Calculated properties

Compound	Space group	Case	Theory	Remark	Result
amorphous 2:1:3 indium-gallium-zinc oxide	-	Ga atom (bonded to 4 O at 1.83 to 1.88 Å), defect-free quenched configuration #3	r2SCAN with semicore states	such values missed their lab check; a learned potential made the glass	quadrupole coupling C_Q of ⁷¹Ga 12.9 MHz
monoclinic O2Zr	-	Si-Ta pair (Si(Zr)–Ta(Zr)), charge +1, atom: Si with 4 O at 1.64 to 1.71 Å, part of the defect	HSE06 ΔSCF on r2SCAN geometries	such values missed their lab check; the frozen core may make Si's shifts 10 to 20% too large	core-level Si 2p binding-energy shift (relative to Si on Zr's site at charge 0) 0.01 eV
O vacancy with 2 N in place of 2 O beside it near the interface of amorphous SiO2 on β-Ga2O3(-201)	-	1.0 Å from interface 1 on the β-Ga2O3 side	HSE	one site in one model	net spin moment (charge state +4) 2 μB; largest Hirshfeld spin of one atom, on N (charge state +4) 0.78 μB
addition reaction RuO4 + H2S → RuO3(OH)(SH) in the gas phase	-	-	ωB97M-V on a saddle from the learned potential OrbMol-v2	not checked against measurements; DFT didn't confirm this saddle	transition-state electronic energy relative to the separated reactants (singlet path) 103.6 kJ/mol
individual Hf atom on an uncovered TiC(100) substrate	-	-	r2SCAN+rVV10	this method missed its lab check on barriers	hopping diffusion barrier in the easiest direction 0.632 eV
bare TiN(100)	-	one impact of a neutral 35 eV Ar atom, incident along the normal, aimed at a point 0.1 Å from the middle of the widest gap between the top atoms, on a line that passes 1.40 Å from N at the top and 1.58 Å from N at the top, slab at 0 K	PBEsol molecular dynamics	not checked against measurements; one trajectory, not a mean	greatest depth of the Ar (below the host's highest atom, negative above it) 0.46 Å; greatest recoil energy of any of the slab's atoms 6.05 eV
GaSb	-	interstitial B atom, in the lowest-energy configuration along its migration path	HSE	a rival form or path lies close; not checked against measurements	lowest principal value of the elastic dipole (positive if it expands the crystal) (charge +1, Fermi level at the valence band top) -1.3 eV; middle principal value of the elastic dipole (positive if it expands the crystal) (charge +1, Fermi level at the valence band top) -1.3 eV; highest principal value of the elastic dipole (positive if it expands the crystal) (charge +1, Fermi level at the valence band top) 15.2 eV
solute Rh at a Σ = 3 (110) twist boundary in BCC Mo	-	A = 0.84 nm² per solute	r²SCAN	not checked against measurements	free-surface segregation energy from a substitutional site in bulk Mo (negative if bound) (solute left where the cleavage finds it) -0.93 eV
C2H4* on Al-terminated Ni2Al3(10-11)	-	-	rev-vdW-DF2	this method missed its lab check on binding energies	harmonic free energy of adsorption at 10 Pa (200 °C) -0.45 eV; harmonic free energy of adsorption at 10 Pa (300 °C) -0.20 eV; harmonic free energy of adsorption at 10 Pa (400 °C) 0.04 eV
Al in place of Hf at the 180° domain wall on (010) in polar orthorhombic (Pca21) Hf0.5Zr0.5O2	-	with the tetragonal pattern kept and the polar layers in register, cations ordered in planes that alternate along c, at -2% biaxial strain across the polar axis, charge -1, defect at (0, 0, 0) of the non-polar parent's cell, one defect per 53 Å² of wall	LDA on r2SCAN+rVV10 geometries	not checked against measurements; uncorrected for its images' field, which can attract the wall	size of its energy difference between the two domains 0.040 eV
substitutional Mo_Si at the coincidence-site interface of C54-structure TiSi2(001) with 3C-SiC(111) terminated by Si	-	one solute in every 0.59 nm², 3:7 surface cells coincident, 10.7° twist, SiC lattice strained by 1.6% and 1%, axes ordered from a (shortest) to c (longest)	GGA-PBEsol	not checked against measurements; an idealized interface, with no sites tried inside the SiC	segregation energy from a substitutional site in bulk TiSi2 (negative if bound) (most stable site) -2.66 eV
single Pt adatom at a square-microfacet (A-type) step on the Zn(0001) surface	-	-	transition-state theory on RPBE	the same calculation in r2SCAN+rVV10 missed its lab check on barriers; the adatom is metastable, as it's lower once it enters or rearranges the surface; probably depends on the cell's size; the prefactor is assumed, and may be tenfold off	rate per path of hopping along the step's foot (25 °C) 9.7e+10 s⁻¹; rate per path of hopping along the step's foot (100 °C) 2.8e+11 s⁻¹
HfO4Zr	Pc, No. 7	Sc-Ta pair (Sc(Hf)–Ta(Hf)), polar orthorhombic phase, Hf and Zr in alternate (001) planes, charge +1, spin 1/2, about C1 symmetry, nucleus: O with 2 Zr at 2.04 to 2.15 Å and 1 Hf at 2.15 Å, 2.76 Å from the atom with the most spin	HSE	-	net p spin on the atom (in its PAW sphere) 0.022 electrons
amorphous In-Ga-Zn oxide (In:Ga:Zn = 1:1:2)	-	O atom (bonded to 1 Ga and 3 Zn at 1.83 to 2.05 Å), defect-free, quenched sample 7	LAK on r2SCAN geometries	such values missed their lab check; a learned potential made the glass	quadrupole coupling C_Q of ¹⁷O -1.80 MHz
Ge(100)-(2×1), with one OH and one H on each dimer, and every OH on the same side of the row	-	etch step (*Ge)2(*GeH)Ge(OH) + HF(g) + HF(g) → (*Ge)2GeF(OH) + *GeH2 + HF(g) (HF breaking the Ge-Ge dimer bond, with a second HF as the proton's relay), at the Ge that starts bonded to O at 1.80, Ge at 2.44, Ge at 2.45 and Ge at 2.51 Å, whose 2.51 Å bond breaks, 1.28 nm² cell	HSE06-D3(BJ)//r2SCAN+rVV10	not checked against measurements	co-adsorption energy of both molecules before reaction (negative if bound) -1.55 eV; reaction energy (from the separated reactants to the separated products) -0.38 eV; reaction energy (from the separated reactants to the adsorbed products, before desorption) -0.73 eV; desorption energy of the gaseous product 0.35 eV
amorphous ternary oxide containing gallium and zinc in a mole ratio of 1 to 2	-	O atom (bonded to 1 Ga and 2 Zn; 3.50 Å from the defect) at an O vacancy (charge 0; the missing O was bonded to 1 Ga and 3 Zn; nearest metals Zn at 1.7 Å, Zn at 1.8 Å, Zn at 1.9 Å, Ga at 3.0 Å and Zn at 3.2 Å)	r²SCAN	such values missed their lab check; a learned potential made the glass; includes a lasting rearrangement of the glass; the sign means little, as η is near 1	quadrupole coupling C_Q of ¹⁷O 3.65 MHz; field-gradient asymmetry η 0.97
protolysis reaction ZrCl4(g) + HN(CH3)2(g) → Zr(N(CH3)2)Cl3(g) + HCl(g)	-	-	transition-state theory with Eckart tunneling on PBE0-D3(BJ)//ωB97X-D3(BJ)	the same calculation in ωB97M-V missed its lab check on rates	log10 of the rate constant in cm³ molecule⁻¹ s⁻¹ (100 °C, high-pressure limit) -21.1; log10 of the rate constant in cm³ molecule⁻¹ s⁻¹ (200 °C, high-pressure limit) -19.5; log10 of the rate constant in cm³ molecule⁻¹ s⁻¹ (300 °C, high-pressure limit) -18.4; log10 of the rate constant in cm³ molecule⁻¹ s⁻¹ (400 °C, high-pressure limit) -17.7
alpha-Al2O3	R-3c	Mg on Al's site next to N on O's site, charge +1, spin 1/2, about C1 symmetry, nucleus: O with 1 N at 1.42 Å, 1 Mg at 1.95 Å and 2 Al at 1.97 to 2.15 Å, 1.42 Å from the atom with the most spin	HSE	-	isotropic ¹⁷O hyperfine coupling a -9.83 MHz; axial ¹⁷O hyperfine coupling b (A∥ = a + 2b) -18.9 MHz; quadrupole coupling eQVzz/h of ¹⁷O -13.5 MHz; field-gradient asymmetry η 0.48; net spin on the atom (in its Voronoi cell) 0.091 electrons; net s spin on the atom (in its PAW sphere) 0.001 electrons
Si dangling-bond defect of the N_2O≡Si type near the interface of Si2N2O on Si(001)	-	3.4 Å into the amorphous Si2N2O from interface 2, total charge 0, reaction: Si• + HF → Si-F + H	RPBE	one path at one site in one model; an end point may not be fully relaxed; not checked against measurements	reaction energy from separated reactants to separated products 0.67 eV
RuF5(a) → RuF4(a) + F(a) on Al-terminated RuAl(100) predosed to a coverage of 14.9 H atoms/nm²	-	periodic surface cell of 1.07 square nanometres	rev-vdW-DF2	the layer rearranges into a higher form than its reference, and a lower one may exist	Ru-F distance in the transition state (breaking bond) 2.76 Å; magnitude of the transition state's imaginary frequency (rigid slab) 37 cm-1; net Bader charge on the adsorbate in the transition state -3.29 e; zero-point correction to the forward barrier -0.05 eV
PtSSe over SnS2 (Se, Pt and S planes from the bottom up) at the AbC AcB/AbC BaC midpoint stacking	-	stacking written from the bottom layer up, anion sites capitalized, lattice mismatch fully accommodated by strain	rev-vdW-DF2	not checked against measurements; sensitive to the choice of valence shells	energy relative to AbC AcB stacking 22.68 meV per unit cell; interlayer spacing between the facing atomic planes 3.119 Å
hydroxylated α-cristobalite SiO2(101) (single silanols, 4.9 OH/nm²)	-	band of the bend of OH bonded to Si (mixed with the Si-O stretch of OH bonded to Si; motion of the slab's own bonds; the 3rd highest in wavenumber of 3 such; one mode per cell) at the reacting site before the step Mg-O-H* + HfCl4 → Mg-O-HfCl3* + HCl (earlier: MgCp2 binds at O-H and loses Cp as CpH, then H2O replaces the grafted group's Cp with OH, releasing CpH), slab model with a cell area of 1.6 nm²	GGA-PBEsol	such values missed their lab check in r2SCAN+rVV10; other bonds also changed, which the equation doesn't show	harmonic wavenumber 944 cm-1
added Hf atom in a-Ru50Zr50	-	largest interstitial voids as initial sites, relaxed, arithmetic mean over sites	r²SCAN	a learned potential made the glass	Bader charge of Hf (at rest) 1.10 e; Bader volume of Hf (at rest) 15.9 Å³; magnetic moment of Hf (at rest) 0 μB; distance from Hf to its nearest atom (at rest) 2.57 Å
MoN	Pnma, No. 62	vacancy-assisted Ga migration, on the Mo site, paired with a V_Mo, axes b < c < a	r²SCAN	a structure wasn't relaxed in its final electronic state	Bader charge of Ga (in the lowest state) 1.62 e; magnetic moment of Ga (in the lowest state) 0 μB; relaxation volume (in the lowest state) -1.5 Å³; shortest Ga-N distance (in the lowest state) 1.82 Å